Calculated properties

* Nb4FeP (niobium iron phosphide) [No. 124], Zr on the Nb site (Zr_{Nb}), sublattice concentration 1/16: HSE06 density of states within about 0.4 eV of the Fermi level 0.642 states/eV per atom
* MgHfNiZn intermetallic [No. 216], (110) facet, slab thickness = 4.4 Å: vdW-DF-cx work function 3.62 eV